First-principles data

PBEsol on HSE06 geometries gives a Pd atom occupying a Ga lattice site in gallium nitride (charge +1, spin 1, about C3v symmetry, nucleus: Ga with 4 N at 1.93 to 1.94 Å, 3.24 Å from the atom with the most spin, mean of 6 alike) (remark: the isotropic part lacks core polarization) an A_iso(⁶⁹Ga) of -5.32 MHz and an anisotropic part (A∥ − a_iso)/2 of the ⁶⁹Ga hyperfine interaction of 1.63 MHz.

HSE06 predicts that a Hg atom occupying a Ga lattice site in monoclinic gallium oxide (charge 0, spin 1/2, on the Ga site with 6 O at a mean 2.00 Å, about C1 symmetry, nucleus: Ga with 6 O at 1.94 to 2.04 Å, 3.13 Å from the atom with the most spin) (remark: the isotropic part lacks core polarization) has an A_iso(⁶⁹Ga) of -23.1 MHz and an anisotropic part (A∥ − a_iso)/2 of the ⁶⁹Ga hyperfine interaction of -0.30 MHz.

r2SCAN on HSE06 geometries gives a Na atom occupying a Ga lattice site in gallium arsenide (charge -1, spin 1/2, about C3v symmetry, nucleus: Ga with 4 As at 2.41 to 2.47 Å, 6.71 Å from the atom with the most spin, mean of 3 alike) (remark: the isotropic part lacks core polarization; in a test radical the isotropic part was over 25% off the all-electron value) an A_iso(⁶⁹Ga) of 1.49 MHz and an anisotropic part (A∥ − a_iso)/2 of the ⁶⁹Ga hyperfine interaction of 1.70 MHz.